We ran LDA (SIESTA, unrelaxed, minimal basis) on a Σ11(332) grain boundary in Cu and found that its specific GB resistivity γ is 0.1074 fΩ m².